Computed values

hydroxylated (-111) face of monoclinic-phase ZrO2 bearing 4.5 bridging OH groups per square nanometer, surface Zr atom (bonded to 6 O, and to Cl of the adsorbate; 1.2 Å below the adsorbate-free surface's top heavy atom) beside the adsorbed product of the step O-H* + TaCl5 → O-TaCl4* + HCl, coverage 0.75 per nm² by PBEsol ΔSCF on r2SCAN+rVV10 geometries (remark: its lab check passed, but had no case like this; its calibration, in a metal, may not carry over; the product may have lower forms; less sure for a transition metal in a compound) -> binding energy Eb of the zirconium 3d5/2 level with respect to the vacuum level of the surface without adsorbates (calibrated to one measured line) 186.05 eV